Within DFT-PBEsol, Ni2BeSi [Fm-3m, no. 225] is found to have an electron-phonon resistivity at room temperature along the direction of highest conductivity of 7.99 uOhm cm, a ratio of the resistivity along the least conductive direction to that along the most conductive of 1.00 and an electrical resistivity of a square nanowire 8 nm wide at room temperature of 17.7 uOhm cm.
CsNi2P2 [I4/mmm] was studied in DFT-PBEsol, where its electron-phonon resistivity at room temperature along the direction of highest conductivity equals 18.73 uOhm cm, its ratio of the resistivity along the least conductive direction to that along the most conductive equals 17.27 and its electrical resistivity of a square nanowire 8 nm wide at room temperature equals 27.6 uOhm cm.
Ta2ReTc [Fm-3m] was studied in DFT-PBEsol, where its electron-phonon resistivity at room temperature along the direction of highest conductivity equals 3.94 uOhm cm, its ratio of the resistivity along the least conductive direction to that along the most conductive equals 1.00, its phonon-limited electrical resistivity at 77 K from the Ziman formula equals 0.51 uOhm cm, its temperature coefficient of the phonon-limited resistivity at room temperature equals 0.37 % per K, its electron mean free time in the Drude model at room temperature equals 43.5 fs and its PBEsol plasma energy equals 5.34 eV.
Cu7Al2Sn [Amm2, no. 38] was studied in DFT-r2SCAN, where its electron-phonon resistivity at room temperature along the direction of highest conductivity equals 4.82 uOhm cm, its ratio of the resistivity along the least conductive direction to that along the most conductive equals 1.45, its phonon contribution to the resistivity at 77 K (Ziman formula, r2SCAN meta-GGA) equals 1.00 uOhm cm, its phonon-limited temperature coefficient of resistivity α (r2SCAN, 300 K) equals 0.361 % per K, its Drude mean free time of electrons at room temperature from the r2SCAN functional equals 14.5 fs and its ħω_p (r²SCAN) equals 7.51 eV.
CaPdCd [P-62m, no. 189] was studied in DFT-PBEsol, where its electron-phonon resistivity at room temperature along the direction of highest conductivity equals 9.56 uOhm cm, its ratio of the resistivity along the least conductive direction to that along the most conductive equals 1.33, its phonon-limited electrical resistivity at 77 K from the Ziman formula equals 2.02 uOhm cm, its temperature coefficient of the phonon-limited resistivity at room temperature equals 0.35 % per K, its electron mean free time in the Drude model at room temperature equals 22.4 fs and its PBEsol plasma energy equals 4.57 eV.
Within DFT-PBEsol, SrLuS2 [R-3m, no. 166] is found to have an electron-phonon resistivity at room temperature along the direction of highest conductivity of 16.76 uOhm cm, a ratio of the resistivity along the least conductive direction to that along the most conductive of 1.23, a phonon-limited electrical resistivity at 77 K from the Ziman formula of 2.86 uOhm cm, a temperature coefficient of the phonon-limited resistivity at room temperature of 0.36 % per K, an electron mean free time in the Drude model at room temperature of 11.6 fs and a PBEsol plasma energy of 4.85 eV.
Within DFT-PBEsol, Zr2TiN3 [I4/mmm, no. 139] is found to have an electron-phonon resistivity at room temperature along the direction of highest conductivity of 22.91 uOhm cm, a ratio of the resistivity along the least conductive direction to that along the most conductive of 1.20 and an electrical resistivity of a square nanowire 8 nm wide at room temperature of 31.3 uOhm cm.
Li5MgSi2 [P-4m2, no. 115] was studied in DFT-PBEsol, where its electron-phonon resistivity at room temperature along the direction of highest conductivity equals 15.23 uOhm cm, its ratio of the resistivity along the least conductive direction to that along the most conductive equals 1.00, its phonon-limited electrical resistivity at 77 K from the Ziman formula equals 1.50 uOhm cm, its temperature coefficient of the phonon-limited resistivity at room temperature equals 0.411 % per K, its electron mean free time in the Drude model at room temperature equals 16.4 fs and its PBEsol plasma energy equals 4.43 eV.
gamma-zirconium monohydride [P42/mmc, no. 131] was studied in DFT-r2SCAN, where its electron-phonon resistivity at room temperature along the direction of highest conductivity equals 14.66 uOhm cm, its ratio of the resistivity along the least conductive direction to that along the most conductive equals 2.54, its phonon contribution to the resistivity at 77 K (Ziman formula, r2SCAN meta-GGA) equals 3.92 uOhm cm, its phonon-limited temperature coefficient of resistivity α (r2SCAN, 300 K) equals 0.36 % per K, its Drude mean free time of electrons at room temperature from the r2SCAN functional equals 12.8 fs and its ħω_p (r²SCAN) equals 3.94 eV.
BaGe2 [P-3m1] was studied in DFT-PBEsol, where its electron-phonon resistivity at room temperature along the direction of highest conductivity equals 35.21 uOhm cm, its ratio of the resistivity along the least conductive direction to that along the most conductive equals 2.65, its phonon-limited electrical resistivity at 77 K from the Ziman formula equals 7.72 uOhm cm, its temperature coefficient of the phonon-limited resistivity at room temperature equals 0.36 % per K, its electron mean free time in the Drude model at room temperature equals 24.2 fs and its PBEsol plasma energy equals 2.13 eV.
Within DFT-PBEsol, ThSbSe [P4/nmm, no. 129] is found to have an electron-phonon resistivity at room temperature along the direction of highest conductivity of 9.99 uOhm cm, a ratio of the resistivity along the least conductive direction to that along the most conductive of 15.63 and an electrical resistivity of a square nanowire 8 nm wide at room temperature of 26.8 uOhm cm.
Within DFT-r2SCAN, TcRh2 [P63/mmc, no. 194] is found to have an electron-phonon resistivity at room temperature along the direction of highest conductivity of 8.92 uOhm cm, a ratio of the resistivity along the least conductive direction to that along the most conductive of 3.19, a phonon contribution to the resistivity at 77 K (Ziman formula, r2SCAN meta-GGA) of 1.43 uOhm cm, a phonon-limited temperature coefficient of resistivity α (r2SCAN, 300 K) of 0.373 % per K, a Drude mean free time of electrons at room temperature from the r2SCAN functional of 7.6 fs and a ħω_p (r²SCAN) of 7.45 eV.